La₂InSi₂ in Pbam, at the r2SCAN equilibrium geometry, lattice constants ordered c < a < b
functional: DFT-PBEsol
areal ballistic conductance for transport normal to the (001) plane: 0.328 ×10¹⁵ S/m²
areal ballistic conductance for transport normal to the (100) plane: 0.150 ×10¹⁵ S/m²
areal ballistic conductance for transport normal to the (010) plane: 0.182 ×10¹⁵ S/m²
areal ballistic conductance for transport normal to the (110) plane: 0.158 ×10¹⁵ S/m²
areal ballistic conductance for transport normal to the (101) plane: 0.291 ×10¹⁵ S/m²
areal ballistic conductance for transport normal to the (011) plane: 0.318 ×10¹⁵ S/m²

Au₂HfAl in Fm-3m, cell and coordinates from the r²SCAN meta-GGA
functional: LAK
remark: the lattice has imaginary phonons at 295 K in one or more functionals
areal ballistic conductance for transport normal to the (001) plane: 0.520 ×10¹⁵ S/m²
areal ballistic conductance for transport normal to the (110) plane: 0.548 ×10¹⁵ S/m²
areal ballistic conductance for transport normal to the (111) plane: 0.583 ×10¹⁵ S/m²

Ti₃B₄ in Immm
functional: r²SCAN + spin-orbit coupling
remark: not checked against measurements
areal ballistic conductance for transport normal to the (111) plane: 0.611 ×10¹⁵ S/m²
⟨G/A⟩ in the ballistic limit, averaged over all plane normals: 0.535 ×10¹⁵ S/m²

SrAg₂Si₂ in I4/mmm
functional: LAK
remark: not checked against measurements
areal ballistic conductance for transport normal to the (001) plane: 0.536 ×10¹⁵ S/m²
areal ballistic conductance for transport normal to the (100) plane: 0.452 ×10¹⁵ S/m²
areal ballistic conductance for transport normal to the (110) plane: 0.451 ×10¹⁵ S/m²
areal ballistic conductance for transport normal to the (101) plane: 0.468 ×10¹⁵ S/m²
areal ballistic conductance for transport normal to the (111) plane: 0.457 ×10¹⁵ S/m²
⟨G/A⟩ in the ballistic limit, averaged over all plane normals: 0.485 ×10¹⁵ S/m²

Lu₂Pt in Pnma, r2SCAN cell and atomic positions, with c > a > b
functional: DFT-HSE06
areal ballistic conductance for transport normal to the (001) plane: 0.332 ×10¹⁵ S/m²
areal ballistic conductance for transport normal to the (100) plane: 0.227 ×10¹⁵ S/m²
areal ballistic conductance for transport normal to the (010) plane: 0.428 ×10¹⁵ S/m²
areal ballistic conductance for transport normal to the (110) plane: 0.377 ×10¹⁵ S/m²
areal ballistic conductance for transport normal to the (101) plane: 0.268 ×10¹⁵ S/m²
areal ballistic conductance for transport normal to the (011) plane: 0.398 ×10¹⁵ S/m²

Hf₄CuP in P4/mcc, cell and coordinates from the r²SCAN meta-GGA
functional: DFT-PBEsol
areal ballistic conductance for transport normal to the (001) plane: 0.545 ×10¹⁵ S/m²
areal ballistic conductance for transport normal to the (100) plane: 0.417 ×10¹⁵ S/m²
areal ballistic conductance for transport normal to the (110) plane: 0.418 ×10¹⁵ S/m²
areal ballistic conductance for transport normal to the (101) plane: 0.516 ×10¹⁵ S/m²
areal ballistic conductance for transport normal to the (111) plane: 0.505 ×10¹⁵ S/m²

LaAg2In in Fm-3m, r2SCAN structure
functional: DFT-r2SCAN
remark: the lattice has imaginary phonons at 295 K in one or more functionals
areal ballistic conductance for transport normal to the (001) plane: 0.390 ×10¹⁵ S/m²
areal ballistic conductance for transport normal to the (110) plane: 0.391 ×10¹⁵ S/m²
areal ballistic conductance for transport normal to the (111) plane: 0.405 ×10¹⁵ S/m²

LaAuGe in P63mc, r2SCAN structure
functional: DFT-PBEsol
areal ballistic conductance for transport normal to the (0001) plane: 0.0648 ×10¹⁵ S/m²
areal ballistic conductance for transport normal to the (10-10) plane: 0.122 ×10¹⁵ S/m²
areal ballistic conductance for transport normal to the (11-20) plane: 0.121 ×10¹⁵ S/m²
areal ballistic conductance for transport normal to the (10-11) plane: 0.117 ×10¹⁵ S/m²

YAgSb₂ in P4/nmm, cell and coordinates from the r²SCAN meta-GGA
functional: DFT-PBEsol
areal ballistic conductance for transport normal to the (001) plane: 0.150 ×10¹⁵ S/m²
areal ballistic conductance for transport normal to the (100) plane: 0.414 ×10¹⁵ S/m²
areal ballistic conductance for transport normal to the (110) plane: 0.371 ×10¹⁵ S/m²
areal ballistic conductance for transport normal to the (101) plane: 0.393 ×10¹⁵ S/m²
areal ballistic conductance for transport normal to the (111) plane: 0.360 ×10¹⁵ S/m²

L12 ZrIr3 in Pm-3m, r2SCAN structure
functional: r²SCAN + spin-orbit coupling
areal ballistic conductance for transport normal to the (001) plane: 0.859 ×10¹⁵ S/m²
areal ballistic conductance for transport normal to the (110) plane: 0.837 ×10¹⁵ S/m²
areal ballistic conductance for transport normal to the (111) plane: 0.842 ×10¹⁵ S/m²

Ca₂Cu in Pnma, r2SCAN cell and atomic positions, with c > a > b
functional: DFT-PBEsol
remark: without dispersion, so weakly bound layers or chains may lie too far apart
areal ballistic conductance for transport normal to the (001) plane: 0.346 ×10¹⁵ S/m²
areal ballistic conductance for transport normal to the (100) plane: 0.327 ×10¹⁵ S/m²
areal ballistic conductance for transport normal to the (010) plane: 0.349 ×10¹⁵ S/m²
areal ballistic conductance for transport normal to the (110) plane: 0.356 ×10¹⁵ S/m²
areal ballistic conductance for transport normal to the (101) plane: 0.320 ×10¹⁵ S/m²
areal ballistic conductance for transport normal to the (011) plane: 0.367 ×10¹⁵ S/m²

C15 LuRh2 in Fd-3m, r2SCAN structure
functional: DFT-r2SCAN
areal ballistic conductance for transport normal to the (001) plane: 0.492 ×10¹⁵ S/m²
areal ballistic conductance for transport normal to the (110) plane: 0.493 ×10¹⁵ S/m²
areal ballistic conductance for transport normal to the (111) plane: 0.479 ×10¹⁵ S/m²

NiAs-type ScTe in P63/mmc, r2SCAN structure
functional: DFT-PBEsol
remark: without dispersion, so weakly bound layers or chains may lie too far apart
areal ballistic conductance for transport normal to the (0001) plane: 0.489 ×10¹⁵ S/m²
areal ballistic conductance for transport normal to the (10-10) plane: 0.313 ×10¹⁵ S/m²
areal ballistic conductance for transport normal to the (11-20) plane: 0.328 ×10¹⁵ S/m²
areal ballistic conductance for transport normal to the (10-11) plane: 0.377 ×10¹⁵ S/m²

Mo₂OsB₂ in Pnnm, at the r2SCAN equilibrium geometry, lattice constants ordered c < a < b
functional: DFT-PBEsol
areal ballistic conductance for transport normal to the (111) plane: 0.671 ×10¹⁵ S/m²

CaNi₂Si in P6₃/mmc, cell and coordinates from the r²SCAN meta-GGA
functional: DFT-PBEsol
areal ballistic conductance for transport normal to the (0001) plane: 0.339 ×10¹⁵ S/m²
areal ballistic conductance for transport normal to the (10-10) plane: 0.930 ×10¹⁵ S/m²
areal ballistic conductance for transport normal to the (11-20) plane: 0.912 ×10¹⁵ S/m²
areal ballistic conductance for transport normal to the (10-11) plane: 0.886 ×10¹⁵ S/m²

filled skutterudite BaRu₄Sb₁₂, cell and coordinates from the r²SCAN meta-GGA
functional: LAK
areal ballistic conductance for transport normal to the (001) plane: 0.117 ×10¹⁵ S/m²
areal ballistic conductance for transport normal to the (110) plane: 0.122 ×10¹⁵ S/m²
areal ballistic conductance for transport normal to the (111) plane: 0.125 ×10¹⁵ S/m²

YCo₂Si₂ in I4/mmm
functional: RPBE
remark: not checked against measurements
areal ballistic conductance for transport normal to the (001) plane: 0.587 ×10¹⁵ S/m²
areal ballistic conductance for transport normal to the (100) plane: 0.469 ×10¹⁵ S/m²
areal ballistic conductance for transport normal to the (110) plane: 0.464 ×10¹⁵ S/m²
areal ballistic conductance for transport normal to the (101) plane: 0.495 ×10¹⁵ S/m²
areal ballistic conductance for transport normal to the (111) plane: 0.486 ×10¹⁵ S/m²
⟨G/A⟩ in the ballistic limit, averaged over all plane normals: 0.524 ×10¹⁵ S/m²

Lu₃Ru₂Ge₃ in Cmcm, relaxed using the r2SCAN functional, a the shortest axis and c the longest
functional: DFT-HSE06
areal ballistic conductance for transport normal to the (001) plane: 0.142 ×10¹⁵ S/m²
areal ballistic conductance for transport normal to the (100) plane: 0.308 ×10¹⁵ S/m²
areal ballistic conductance for transport normal to the (010) plane: 0.194 ×10¹⁵ S/m²
areal ballistic conductance for transport normal to the (110) plane: 0.293 ×10¹⁵ S/m²
areal ballistic conductance for transport normal to the (101) plane: 0.298 ×10¹⁵ S/m²
areal ballistic conductance for transport normal to the (011) plane: 0.177 ×10¹⁵ S/m²

ZrGe2 in Cmcm, r2SCAN structure, axes c < a < b
functional: r²SCAN + spin-orbit coupling
areal ballistic conductance for transport normal to the (111) plane: 0.333 ×10¹⁵ S/m²

Nb₃S₄ in P6₃/m, cell and coordinates from the r²SCAN meta-GGA
functional: r²SCAN + spin-orbit coupling
areal ballistic conductance for transport normal to the (0001) plane: 0.305 ×10¹⁵ S/m²
areal ballistic conductance for transport normal to the (10-10) plane: 0.0991 ×10¹⁵ S/m²
areal ballistic conductance for transport normal to the (11-20) plane: 0.0993 ×10¹⁵ S/m²
areal ballistic conductance for transport normal to the (10-11) plane: 0.284 ×10¹⁵ S/m²

LaRh₃Si₂ in Imma, at the r2SCAN equilibrium geometry, lattice constants ordered c < a < b
functional: DFT-r2SCAN
areal ballistic conductance for transport normal to the (111) plane: 0.192 ×10¹⁵ S/m²

Ca₅Ag₃ in I4/mcm, cell and coordinates from the r²SCAN meta-GGA
functional: DFT-r2SCAN
areal ballistic conductance for transport normal to the (001) plane: 0.329 ×10¹⁵ S/m²
areal ballistic conductance for transport normal to the (100) plane: 0.369 ×10¹⁵ S/m²
areal ballistic conductance for transport normal to the (110) plane: 0.369 ×10¹⁵ S/m²
areal ballistic conductance for transport normal to the (101) plane: 0.363 ×10¹⁵ S/m²
areal ballistic conductance for transport normal to the (111) plane: 0.367 ×10¹⁵ S/m²

SrGa2 in P6/mmm, r2SCAN structure
functional: DFT-HSE06
areal ballistic conductance for transport normal to the (0001) plane: 0.225 ×10¹⁵ S/m²
areal ballistic conductance for transport normal to the (10-10) plane: 0.393 ×10¹⁵ S/m²
areal ballistic conductance for transport normal to the (11-20) plane: 0.390 ×10¹⁵ S/m²
areal ballistic conductance for transport normal to the (10-11) plane: 0.345 ×10¹⁵ S/m²

B31 nickel monosilicide
functional: DFT-r2SCAN
remark: not checked against measurements
areal ballistic conductance for transport normal to the (001) plane: 0.509 ×10¹⁵ S/m²
areal ballistic conductance for transport normal to the (100) plane: 0.641 ×10¹⁵ S/m²
areal ballistic conductance for transport normal to the (010) plane: 0.564 ×10¹⁵ S/m²
areal ballistic conductance for transport normal to the (110) plane: 0.605 ×10¹⁵ S/m²
areal ballistic conductance for transport normal to the (101) plane: 0.624 ×10¹⁵ S/m²
areal ballistic conductance for transport normal to the (011) plane: 0.563 ×10¹⁵ S/m²